DFT results

formula	space group	system	experiment	functional	remark	result
CdZnS2	Cm	+3.6% shear strain between [100] and [010]	-	PBEsol	-	mean distance to the nearest neighbour 2.373 Å; shortest distance from Zn to its first shell of neighbours 2.308 Å; longest distance from Zn to its first shell of neighbours 2.377 Å
Sb2MnFeO6	R3	-	-	SCAN	not the ground state	net moment 0.8 μB/atom
CsSnBrI2 perovskite	P4/mmm, #123	-	-	r2SCAN+rVV10	-	mean electron mass 0.09 m_e
orthorhombic Cu4In3Sn intermetallic	Pmm2, #25	-2% strain applied along the [100] axis	-	PBE	-	lattice constant a 3.486 Å; lattice constant b 4.190 Å; lattice constant c 9.994 Å; density 8.160 g/cm³; mean distance to the nearest neighbour 2.667 Å; shortest distance from Sn to its first shell of neighbours 2.768 Å
hexagonal TaMnB4 (tantalum manganese boride)	P63mc, #186	nonmagnetic calculation	-	PBE	doubtful: it includes the strain energy of another functional's geometry	energy relative to the ferromagnetic start 92.78 meV per Mn atom
orthorhombic GdPt2AgZn2 intermetallic	Imm2, #44	+2.4% equibiaxial strain in (001)	-	PBE	-	net moment 1.2 μB/atom
trigonal ordered In0.5Al0.5N	P3m1, #156	-	-	PBEsol	doubtful: it includes the strain energy of another functional's geometry	energy of formation -0.6 eV/atom
BaTiO3	Amm2	-	-	revPBE	doubtful: it includes the strain energy of another functional's geometry	energy relative to the P4mm structure -1.46 meV/atom
zinc-blende copper(I) bromide	-	+1% strain applied along the [111] axis	unstrained CuBr (F-43m): band gap = 2.94 eV (298 K)	GFN1-xTB (tight binding)	-	calculated smallest direct gap 2.177 eV
hexagonal Ba3Ir2CrO9 (barium iridium chromium oxide)	P63/mmc, #194	-	-	PBE+U	-	largest spin moment on one atom 2.790 μB
monoclinic SiCl3	C2/m, #12	-	-	LDA	-	volume 26 Å³/atom
trigonal ordered CdS0.5Te0.5	P3m1, #156	+1% [11-20] uniaxial strain, lateral dimensions fixed	-	PBE+D3	-	energy relative to the unstrained cell 0.597 meV/atom; uniaxial stress, positive in tension 0.642 GPa